DFT results

bond scission of adsorbed RhF₅ that gives RhF₄* and F* on rhodium (111) / harmonic transition-state theory on rev-vdW-DF2 (remark: this method missed its lab check on barriers) / log10 of the forward rate constant in s⁻¹ (200 °C) 9.1 / log10 of the forward rate constant in s⁻¹ (300 °C) 9.9 / log10 of the forward rate constant in s⁻¹ (400 °C) 10.4 / log10 of the backward rate constant in s⁻¹ (300 °C, per site at unit coverages) 3.1
non-crystalline Ga-Zn oxide of metal composition Ga:Zn = 1:1, O vacancy holding two H (charge +1; as H2; the missing O was bonded to 2 Ga and 2 Zn; nearest metals Ga at 1.9 Å, Zn at 2.4 Å, Zn at 3.0 Å, Zn at 3.0 Å and Ga at 3.1 Å) / LAK on r2SCAN geometries (remark: not checked against measurements; a learned potential made the glass; this form is never the stable one in HSE06) / standard deviation of the whole ESR pattern from In, Ga and H hyperfine splittings 55.8 mT / standard deviation of the whole ESR pattern from In, Ga and H hyperfine splittings (without the nucleus that adds most) 10.9 mT / participation ratio of the spin (as a share of a cell of about 160 atoms) 0.048
atomic Ir overlayer on Si-terminated IrSi(011), with axes b < a < c, 1.57 nm² cell / rev-vdW-DF2 (remark: the surface itself rearranges; lies above a mixture of thinner and denser layers in rev-vdW-DF2; may be far too high, as forms that rebuild the surface were set aside) / work function (10.2 per nm²) 5.39 eV / mean Bader charge per adsorbate (10.2 per nm²) -0.36 e / work function (12.7 per nm²) 5.54 eV / mean Bader charge per adsorbate (12.7 per nm²) -0.32 e
bare Ru(0001) slab, reaction [C6H15O3Si]* + Ru(dmbd)(CO)3 → [C6H15O3Si]Ru(dmbd)(CO)2* + CO (Ru(dmbd)(CO)3 = tricarbonyl(2,3-dimethylbutadiene)ruthenium) at a full inhibitor layer of trimethoxy(propyl)silane (bound by Si(nPr)(OMe)3 → SiC6H15O3* + ½ H2; 1.9 per nm²), 1.57 nm² cell / r2SCAN+rVV10 (remark: not checked against measurements) / transition-state energy (relative to the separated reactants) 1.21 eV / activation barrier (from the adsorbed state) 1.77 eV / reaction energy (from the separated reactants to the adsorbed products) 1.04 eV / reaction energy (from the separated reactants to the separated products) 1.22 eV
TiN (Fm-3m, no. 225), interstitial helium atom (Heᵢ), most stable site, He next to 4 N and 4 Ti, He taken from He gas / RPBE on rescaled r2SCAN geometries (remark: not checked against measurements) / solution energy (without zero-point energy) 5.09 eV / solution energy (with zero-point energy from r2SCAN) 5.24 eV
free-standing ZrO₂ slab (parent phase: monoclinic P21/c, orientation: (001), cation layers: 6), with 2 × (O replaced by NH) on each face per 27 Å² cell / r2SCAN+rVV10 (remark: not checked against measurements) / surface stress along the cell's 5.13 Å edge (positive if tensile) -1.35 N/m / surface stress perpendicular to the cell's 5.13 Å edge (positive if tensile) 1.94 N/m / magnitude of the shear surface stress along the cell's 5.13 Å edge 3.44 N/m
Al (Fm-3m, no. 225), unsupported 1.15-nm-thick nanosheet with (111) faces, made, 5 atomic layers / r2SCAN (remark: this method missed its lab check on elements' work functions) / work function 4.14 eV
overall reaction TiCl₄(g) + 4 SiH₂I₂(g) = TiSi₂(s) + 2 SiI₂(g) + 4 HCl(g) + 4 HI(g) / RPBE//rev-vdW-DF2 (remark: this method missed its lab check, putting depositions too far uphill) / electronic reaction energy 7.95 eV / reaction free energy with each gas at 1 bar (200 °C) 4.60 eV / reaction free energy with each gas at 1 bar (300 °C) 3.96 eV / reaction free energy with each gas at 1 bar (400 °C) 3.32 eV
H at the bcc Mo Σ13 (431)[-111] symmetric tilt boundary, one solute atom per 1.01 nm² / RPBE (remark: only its sign in r2SCAN was checked against measurements) / Rice-Wang change in the work of separation per solute atom (negative if embrittling) (solute left where the cleavage finds it) -0.63 eV
(101)-oriented α-cristobalite SiO₂ with a single-silanol surface concentration of 4.9 × 10¹⁴ cm⁻², C atom (bonded to H, 2 C and Sc; C-C 1.41 Å, C-Sc 2.49 Å; one of 10 alike) of intact adsorbed ScCp3, coverage 0.61 per nm² / HSE06 ΔSCF on r2SCAN+rVV10 geometries (remark: its lab check passed, but had no case like this; partly dissociated, with a bond stretched by over 18%) / core-level C 1s binding energy (from the vacuum level of the adsorbate-free surface, calibrated to one measured line) 289.38 eV
clean m-HfO₂(001), S atom (in C2H5S; bonded to C, and to 2 Hf of the surface) of reacted EtSH (split into C2H5S (on Hf) and H (on O)), coverage 0.95 per nm² / PBEsol ΔSCF on r2SCAN+rVV10 geometries (remark: not checked against measurements; the surface is metastable, as it has a lower form; other products may be lower) / core-level S 2p3/2 binding-energy shift (relative to S bonded to H and C in gaseous EtSH) -1.77 eV
a rearranged form of amorphous Al2O3 with OH, after adsorbing 1.8 HF per nm², 1.11 nm² cell / r2SCAN+rVV10 (remark: a rebuilt layer, which a real surface needn't reach; one patch of a glass that a learned potential made) / shift of the vacuum level from the unmodified surface (against the potential deep in the slab) -0.04 eV
Fe substituting for Pt in free-standing monolayer 1T-PtSe₂ / rev-vdW-DF2 (remark: a lower bound, as the guest's own compounds aren't counted; not checked against measurements) / formation energy when neutral (Pt-rich, with Fe from bcc Fe) 0.82 eV / formation energy when neutral (Se-rich, with Fe from bcc Fe) -0.05 eV
gaseous TiCl(NMe2)2, name: chlorobis(dimethylamido)titanium / binary-encounter-Bethe (BEB) theory on Hartree-Fock orbitals with an ωB97M-V threshold (remark: not checked against measurements; Hartree-Fock's electronic state may differ from DFT's) / electron-impact ionization rate coefficient (Maxwellian electrons, kT = 2 eV) 7.9e-16 m³/s / electron-impact ionization rate coefficient (Maxwellian electrons, kT = 3 eV) 5e-15 m³/s / electron-impact ionization rate coefficient (Maxwellian electrons, kT = 5 eV) 3e-14 m³/s / electron-impact ionization rate coefficient (Maxwellian electrons, kT = 10 eV) 1.5e-13 m³/s
perovskite SrTiO3 with 1 Y for Ti and 1 F for O in 8 formula units, lowest arrangement found, stress-free, space group P1, pseudocubic axes a ≤ b ≤ c / LDA (remark: not checked against measurements; the cell is polar, so this may be a frozen ferroelectric's response; omits the quantum motion that keeps real SrTiO3 non-polar; includes local shifts around the defects) / ionic polarization from formal charges 18.3 μC/cm²
Si₃N₄/Si(001) system, interface 2 / r2SCAN (remark: one small model of the interface; the same calculation in HSE06 missed its lab check) / valence band offset (VBM of Si less that of amorphous Si3N4) 1.09 eV / conduction band offset (CBM of amorphous Si3N4 less that of Si) 1.70 eV
amorphous In-Ga-Zn-O (In:Ga:Zn = 2:1:1), In atom (neighbours O at 2.04, 2.11, 2.13, 2.16, 2.17 and 2.54 Å; nearest metal Zn at 3.16 Å; 3.64 Å from the defect) at an O vacancy (charge +2; the missing O was bonded to 1 In and 2 Ga; nearest metals Ga at 2.3 Å, In at 2.5 Å, Ga at 2.6 Å, In at 3.1 Å and In at 3.6 Å) / r2SCAN (remark: such values missed their lab check, which had only other elements; a learned potential made the glass) / quadrupole coupling C_Q of ¹¹⁵In 250 MHz / field-gradient asymmetry η 0.63
low-density amorphous InGaZnO₄ (5.53 g/cm³), Zn atom (bonded to 4 O; 2.93 Å from the defect) at an O vacancy holding two H (charge 0; as two H on metals; the missing O was bonded to 1 In and 2 Ga; nearest metals Ga at 1.6 Å, In at 2.2 Å, Ga at 2.5 Å, Zn at 2.9 Å and Ga at 3.6 Å) / HSE06 on r2SCAN geometries (remark: such values missed their lab check; a learned potential made the glass; the sign means little, as η is near 1) / quadrupole coupling C_Q of ⁶⁷Zn 13.2 MHz
wurtzite Al₀.₆₇Sc₀.₃₃N in which Ti replaces 2.08% of the cations and C replaces 2.08% of the anions, stress-free, one quasi-random Al31Sc16TiCN47 cell, single domain / r2SCAN+rVV10 (remark: this method missed its lab check) / piezoelectric constant d33 24.8 pm/V / piezoelectric constant d31 -8.8 pm/V / piezoelectric constant d15 -2.1 pm/V / piezoelectric constant d33,f of a clamped film (along c) 12.99 pm/V
Ge(100)-(2×1)-H phase with all dimers doubly occupied as H–Ge–Ge–H, band of the bend of GeH bonded to three Ge (4 modes per cell) at the reacting site after the step Ge-H* + MoO2Cl2 → Ge-MoO2Cl* + HCl, 1.3 nm² cell / PBEsol (remark: not checked against measurements; the product may have lower forms; rough, from few k-points) / infrared intensity (per cell, summed over both in-plane directions) 2100 km/mol
the gas-phase dissociative ionization e⁻ + AlH(NHtBu) → Al(NHtBu) + H⁺ + 2 e⁻ / CCSD(T)//ωB97X-D3(BJ) (remark: not checked against measurements) / thermochemical threshold energy at 0 K 15.36 eV
Ta₂Be₁₇ (R-3m, no. 166), r2SCAN structure / r2SCAN with spin–orbit coupling / product ρλ of resistivity and mean free path (constant mean free path, along a) 16.5 ×10⁻¹⁶ Ω m² / product ρλ of resistivity and mean free path (constant mean free path, along c) 14.6 ×10⁻¹⁶ Ω m² / product ρλ of resistivity and mean free path (constant mean free path, from the conductivity's mean over directions) 15.8 ×10⁻¹⁶ Ω m²
interstitial H near the interface of SiO2 on Si(001) (model 2), 1.9 Å into the Si from interface 2, bonded to 2 Si at charge +1, bonded to 1 Si at charge -1 / HISS (remark: one site in one model; the same calculation in HSE06 missed its lab check) / effective correlation energy U (charge 0) 0.43 eV
F on O's site in amorphous In-Ga-Zn oxide (In:Ga:Zn = 1:1:2), at an O site originally bonded to Zn at 1.93 Å, Zn at 2.01 Å, In at 2.08 Å, Zn at 2.11 Å, Fermi level at the conduction band minimum, against ½F2 and ½O2 / HSE06 (relaxed in HSE06) (remark: a learned potential made the glass; not checked against measurements; one site in one model) / formation energy (charge +1) -0.88 eV / formation energy (charge -1) -0.36 eV